Simulation summary

With PBEsol+D3(BJ), we obtain for Li2CdSnS4 (I-42m) an elastic Debye temperature of 245.4 K.